DFT results

NaHf2N3 (Fddd) by r²SCAN => calculated energy gap 1.07 eV